{"formula": "InZn2LiO4", "sg": "Pc, no. 7", "xc": "r²SCAN", "calculated density [g/cc]": 5.35, "decomposition energy (negative if stable) [meV per atom]": 36, "cohesion energy [eV/atom]": 4.04}